Computed values

Crystal, System, Method, Remark, Length of the breaking Sc-N bond in the transition state [Å], Magnitude of the TS imaginary frequency with the slab atoms held fixed [cm-1], net Bader charge of the adsorbate at the transition state [e], ΔE_ZPE‡ for the forward reaction [eV]
the reaction Sc(Me-amd)Cp2* → ScCp2* + Me-amd* on Al/Sc-terminated Al3Sc(111) precovered with 2.0 (Cp) per nm², "2.03 nm² cell, Me-amd: N,N'-dimethylacetamidinate", rev-vdW-DF2, "the barrier may be too high, as the path starts above the reactants' lowest state; the layer rearranges into a higher form than its reference, and a lower one may exist; DFT didn't follow the whole path", 2.64, 48, -0.59, 0.01